[PET-OMAD-S (machine-learned potential)] InPbSb (space group R3m, no. 160): wavenumber of the lowest-lying optical phonon at the Brillouin zone centre (negative if imaginary) = 35.52 1/cm
[r2SCAN] YAuPd₄ (space group F4̄3m, no. 216): wavenumber of the lowest-lying optical phonon at the Brillouin zone centre (negative if imaginary) = 54.71 1/cm
[SevenNet-0 (machine-learned potential)] Cs₃SO₄F (space group I4/mcm, no. 140): wavenumber of the lowest-lying optical phonon at the Brillouin zone centre (negative if imaginary) = 19.71 1/cm
[HSE06] ScZr2As (space group Cmcm): wavenumber of the lowest-lying optical phonon at the Brillouin zone centre (negative if imaginary) = 104.6 1/cm
[PET-OMAD-S (machine-learned potential)] CaTl2MoWO8 (space group R3m): wavenumber of the lowest-lying optical phonon at the Brillouin zone centre (negative if imaginary) = 26.05 1/cm
[HSE06] PtCuGaZn (space group F4̄3m, no. 216): wavenumber of the lowest-lying optical phonon at the Brillouin zone centre (negative if imaginary) = 101.9 1/cm
[r2SCAN] LiZrCoSi (space group F-43m): wavenumber of the lowest-lying optical phonon at the Brillouin zone centre (negative if imaginary) = 224.4 1/cm
[PBEsol] InGaF6 (space group R-3): wavenumber of the lowest-lying optical phonon at the Brillouin zone centre (negative if imaginary) = 126.4 1/cm, relative permittivity εr (electronic contribution, averaged over directions) = 2.361, isotropically averaged refractive index n(λ → ∞) = 1.536, birefringence n∥ − n⊥ relative to the optic axis = 0.013
[SevenNet-0 (machine-learned potential)] SrZn₂O₃ (space group Immm, no. 71): wavenumber of the lowest-lying optical phonon at the Brillouin zone centre (negative if imaginary) = 92.66 1/cm
[r2SCAN+D3(BJ)] C₁₄H₈S₆ (space group P2₁/c, no. 14), at p = 2 GPa: wavenumber of the lowest-lying optical phonon at the Brillouin zone centre (negative if imaginary) = 19.42 1/cm
[PET-MAD-S 1.6 (machine-learned potential)] KInS2 (space group C2): wavenumber of the lowest-lying optical phonon at the Brillouin zone centre (negative if imaginary) = 36.44 1/cm
[SevenNet-l3i5 (machine-learned potential)] Ac₂SeTeH₂ (space group P3̄m1, no. 164): wavenumber of the lowest-lying optical phonon at the Brillouin zone centre (negative if imaginary) = 54.57 1/cm